DFT results

corundum (alumina), Cu interstitial, charge +3, spin 1, about S6 symmetry, nucleus: Al with 6 O at 1.80 to 2.11 Å, 2.85 Å from the atom with the most spin, mean of 6 alike | PBEsol on HSE06 geometries (remark: the isotropic part lacks core polarization) | a_iso(²⁷Al) -1.90 MHz | axial hyperfine coupling constant b of ²⁷Al with A∥ = a + 2b 0.50 MHz